Computed values

the third intermediate in the aqueous cleavage of the Si-N bond of Si(CH3)(NH2)2-NHSiH3 (a cluster model of SiCN) by HF, 3 further explicit waters, etchant at 1 mol/L, associative path; at this point: adduct by B3LYP-D4/C-PCM -> d(Si–N) for the bond to the leaving group 1.741 Å, Si–O bond distance (new bond) 1.658 Å, angle subtended at the central atom by the added group and the leaving group 121 deg
protolytic elimination of H₂ from SiH₂Cl₂ + CH₃OH to form SiHCl₂OCH₃ in the gas phase by transition-state theory with Eckart tunneling on PBE0-D3(BJ)//ωB97X-D3(BJ) (remark: the same calculation in ωB97M-V missed its lab check on rates) -> log10(k_∞/cm³ molecule⁻¹ s⁻¹) at 100 °C -28.3, log10(k_∞/cm³ molecule⁻¹ s⁻¹) at 200 °C -25.5, log10(k_∞/cm³ molecule⁻¹ s⁻¹) at 300 °C -23.5, log10(k_∞/cm³ molecule⁻¹ s⁻¹) at 400 °C -22.1